Calculated properties

Within PBEsol on HSE06 geometries, a nearest-neighbor C_Si–V_Si pair in 4H-silicon carbide (P6₃mc) (4H polytype, charge -1, spin 3/2, on the hexagonal site of Si and the quasi-cubic site of Si, about Cs symmetry, nucleus: C with 4 C at 1.57 to 1.69 Å, part of the defect, 1.57 Å from the atom with the most spin) is found to have an isotropic ¹³C hyperfine coupling a of -7.36 MHz, an axial ¹³C hyperfine coupling b (A∥ = a + 2b) of 0.32 MHz and a net spin on the atom (in its Voronoi cell) of -0.001 electrons.